Sc2Ag4Zn5 (Fmmm) by r²SCAN => σ_abs/V for a small spherical nanoparticle in water at λ = 400–700 nm 21 μm²/μm³, σ_abs/V for a small spherical nanoparticle in water at λ = 700–1350 nm 4.6 μm²/μm³
MgPdPtCu (F4̄3m) by r²SCAN => σ_abs/V for a small spherical nanoparticle in water at λ = 400–700 nm 20 μm²/μm³, σ_abs/V for a small spherical nanoparticle in water at λ = 700–1350 nm 4.7 μm²/μm³